compound; symmetry; theory; average electron effective mass [mₑ]; observed
CaMg30VO32 (calcium magnesium vanadium oxide); P4/mmm, No. 123; r2SCAN+U; 0.37; -
Sr3Nd2UAs6 (strontium neodymium uranium arsenide); C2/m, No. 12; r2SCAN+rVV10; 16.00; -
SiO2 (silica); P2/c, No. 13; r2SCAN meta-GGA; 0.64; SiO2 (amorphous): electron mass = 0.5 m_e (film, tunnelling effective mass, thermally grown thin oxide, Fowler-Nordheim tunnelling)
Tl2SbCl5; C2, No. 5; r2SCAN+rVV10; 0.55; -
Sr4Nb2O9 (strontium niobium oxide); P63/m, No. 176; r2SCAN meta-GGA; 3.30; -
CsMgPuS3 (cesium magnesium plutonium sulfide); Cmcm, No. 63; r2SCAN+rVV10; 17.00; -
ReBrCl6; C2/c; r2SCAN+rVV10; 8.10; -
NaInTeS; Cc, No. 9; r2SCAN+rVV10; 0.26; -
C10H14CrN2NaO8; C2/c, No. 15; r2SCAN+rVV10; 27.00; -
TiTeSe4; C2/m; r2SCAN+rVV10; 0.67; -
Na3IO4; Pmn21, No. 31; r2SCAN meta-GGA; 0.83; -
zinc-blende beryllium sulfide; -; r2SCAN meta-GGA; 0.37; -
La2OS2; Cmc21; r2SCAN meta-GGA; 0.71; -
La2WO6 (lanthanum tungsten oxide); P2/c, No. 13; r2SCAN meta-GGA; 4.80; -
CuMg14ZnO16 (copper magnesium zinc oxide); P4/mmm, No. 123; r2SCAN meta-GGA; 4.10; -
defect chalcopyrite zinc gallium selenide; I-4, No. 82; r2SCAN meta-GGA; 0.18; -
intermetallic NaLi2YBi2; P-3m1, No. 164; r2SCAN meta-GGA; 0.52; -
Cs2RbBr3 (cesium rubidium bromide); Immm, No. 71; r2SCAN+rVV10; 0.39; -
Pb2WO5 (lead tungsten oxide); C2/m, No. 12; r2SCAN meta-GGA; 0.93; -
SrGa2Te4 (strontium gallium telluride); I4/m, No. 87; r2SCAN+rVV10; 0.28; -
Mn4OF6; P42/nmc, No. 137; r2SCAN+U; 0.50; -
C16H16N2; P21/c, No. 14; r2SCAN+rVV10; 5.10; -
Na2CuVF7; Pnma; r2SCAN+U; 5.30; -
CsHoS2; P63/mmc; r2SCAN+rVV10; 0.48; -
SnF3 (tin fluoride); C2/c, No. 15; r2SCAN meta-GGA; 0.96; -
SrCu3Zr4O12 (strontium copper zirconium oxide); Im-3, No. 204; r2SCAN meta-GGA; 3.60; -
CsNaTc2O8 (cesium sodium technetium oxide); R-3m, No. 166; r2SCAN meta-GGA; 6.00; -
Tl6TaVS8 (thallium tantalum vanadium sulfide); P-43m, No. 215; r2SCAN+rVV10; 2.10; -
AgMg2WO6 (silver magnesium tungsten oxide); P21/c, No. 14; r2SCAN meta-GGA; 2.40; -
Rb2LiGaAs2 (rubidium lithium gallium arsenide); Ibam, No. 72; r2SCAN+rVV10; 0.66; -
CaVAs2O7; P21/c, No. 14; r2SCAN+U; 15.00; -
Rb2VCl4F2; C2/m, No. 12; r2SCAN+U+rVV10; 31.00; -